DFT results

- monoclinic HfO2 in P21/c, As on Hf's site, net spin 1 μB at charge 0 and 0 μB at charge -1: HSE06 (remark: one charge is never the lowest (negative U); the host also self-traps holes; such energies were too low in their lab check) vertical emission energy if radiative (hole capture at charge -1) 0.89 eV, vertical photoionization energy (hole release from charge 0) 3.10 eV